First-principles data

| crystal | symmetry | method | bulk modulus K [GPa] |
|---|---|---|---|
| Ga$_2$CuAsTe$_2$ | I-4m2, No. 119 | r2SCAN meta-GGA | 60 |
| NiTi$_5$Sb$_3$ | P6$_3$/mcm, No. 193 | r2SCAN meta-GGA | 129 |